Crystal  Symmetry  System  Theory  Remark  Result
hydroxylated wurtzite ZnO(0001) with 5.6 bridging OH/nm²  -  reaction O-ZnEt* + O3 → O-Zn(CH2CH2-OOOH)* (oxidant's insertion; following O-H* + ZnEt2 → O-ZnEt* + C2H6; the grafted Zn is bonded to one O and one OH of the surface), 1.08 nm² slab cell  RPBE//r2SCAN+rVV10  not checked against measurements; a higher saddle may lie on the way; a spin crossing wasn't calculated; one determinant describes ozone poorly; the polar slab has an unscreened field  transition-state energy (relative to the separated reactants) 0.08 eV; reverse barrier 1.47 eV
F on O's site in amorphous InGaZnO4 (cooled at 3 K/ps)  -  at an O site originally bonded to Ga at 1.84 Å, Ga at 1.86 Å, In at 2.20 Å, Fermi level at the conduction band minimum, against ½F2 and ½O2  DD-PBE0  a learned potential made the glass; not checked against measurements; one site in one model  formation energy (charge +1) 0.51 eV; formation energy (charge -1) 0.94 eV
2×1-reconstructed Si(001), otherwise H-terminated  -  reaction Ge2H6(g) → GeH3* + GeH3* (dissociative adsorption) at the two atoms of one dimer (bare Ge and bare Ge), 2.36 nm² slab cell  transition-state theory on HSE06-D3(BJ)//r2SCAN+rVV10  r2SCAN+rVV10 missed its lab check on barriers  log10 of the rate constant of crossing the barrier in s⁻¹ (from the adsorbed state, 800 °C) 9.7; log10 of the rate constant of crossing the barrier in s⁻¹ (from the adsorbed state, 1000 °C) 10.1
pristine monoclinic HfO2(-111)  -  C atom (bonded to 3 H and Ga; C-Ga 1.99 Å) of intact adsorbed GaMe3, areal coverage of 0.76 per square nanometer  HSE06 ΔSCF on r2SCAN+rVV10 geometries  not checked against measurements  core-level C 1s binding-energy shift (relative to C bonded to 3 H and Ga in gaseous GaMe3) -1.01 eV
gallium nitride (GaN)  -  chromium-for-gallium substitution (Cr_Ga), charge 0, spin 3/2, about C1 symmetry, nucleus: Ga with 4 N at 1.94 to 1.95 Å, 3.21 Å from the atom with the most spin  r2SCAN on HSE06 geometries  the isotropic part lacks core polarization; in a test radical the isotropic part was over 25% off the all-electron value  isotropic ⁶⁹Ga hyperfine coupling a 38.1 MHz; axial ⁶⁹Ga hyperfine coupling b (A∥ = a + 2b) 1.55 MHz
the gas-phase reaction GaMe2(acac) → GaMe2 + acac  -  acac: acetylacetonato  a collision-limit estimate on CCSD(T)//PBE0-D3(BJ)  not checked against measurements  log10 of an upper bound on the high-pressure rate constant in s⁻¹ (200 °C) -30.1; log10 of an upper bound on the high-pressure rate constant in s⁻¹ (300 °C) -21.2; log10 of an upper bound on the high-pressure rate constant in s⁻¹ (400 °C) -15.0
4H-polytype SiC, (0001) surface with bilayer steps, remaining dangling bonds terminated by H  -  reaction PH3(g) → PH2* + H* (dissociative adsorption) at two neighbouring atoms of a step's edge (bare C and bare C), 2.62 nm² slab cell  r2SCAN+rVV10  -  length of the new P-C bond in the product 1.90 Å; length of the new H-C bond in the product 1.10 Å
α-PbO2-type TiO2 with 1 Al for Ti and 1 V for Ti in 8 formula units  -  lowest arrangement found, stress-free  GGA-PBEsol  the same calculation in r2SCAN+rVV10 missed its lab check; these methods wrongly put other TiO2 phases below rutile; the α-PbO2-type cell's phonons weren't tested  energy relative to the rutile phase -24.3 meV per formula unit
half-Heusler MgCuBi  F-43m  r2SCAN structure  r2SCAN + Boltzmann transport with a constant relaxation time  this method missed its lab check on Hall coefficients for a constant mean free path  ordinary weak-field Hall coefficient at 295 K (negative if electron-like) 1.85 ×10⁻¹⁰ m³/C
amorphous InGaO_x (In/Ga = 3/1)  -  In atom (bonded to 6 O; 3.95 Å from the defect) at an O vacancy holding one H (charge -1; as H on metal; the missing O was bonded to 1 In and 2 Ga; nearest metals Ga at 1.8 Å, In at 2.0 Å, Ga at 2.7 Å, Ga at 3.0 Å and Ga at 3.5 Å)  r2SCAN meta-GGA  not checked against measurements; a learned potential made the glass; it may ionize in a larger cell; metals trap two of the electrons, and in HSE06 such forms are almost never as stable as charge +1; without the cell's charged background, about 0.2 eV higher per unit of positive charge; with the core hole its sign may differ  initial-state In 1s binding-energy shift (relative to its element's mean in the defect-free film) 0.12 eV; initial-state In 1s binding-energy shift (relative to the same atom without the defect) 0.03 eV
H-containing amorphous SiBCN (8 at.% H, simulated as Si28B24N54C8H10)  -  reaction B-C + H2O → B-OH + H-C of one molecule with one B-C bond, one representative site: d(B–C) = 1.6 Å, attacked B neighbors 2 N + 1 C, leaving C neighbors 4 B, ∠B–C–B = 108°, 118°, 119° from this bond  r2SCAN+rVV10  barely checked against measurements; the glass is a bond-switching model; this glass's gap and easiest reactions may be those of defects; probably about 0.2 eV too low, to judge by coupled cluster on molecules  transition-state energy (relative to the free gas and the empty glass) 1.11 eV; activation barrier (from the molecule's lowest state beside the bond) 1.68 eV
platinum cobaltate delafossite  -  -  RPBE + Boltzmann transport with electron-phonon scattering  the same calculation in r2SCAN missed its lab check; may not be converged  phonon-limited resistivity at 295 K (along a) 3.13 μΩ cm; phonon-limited resistivity at 295 K (along c) 959 μΩ cm; phonon-limited resistivity at 295 K (from the conductivity's mean over directions) 4.69 μΩ cm; electron mean free path at 295 K, as ρλ over the phonon-limited resistivity 39.3 nm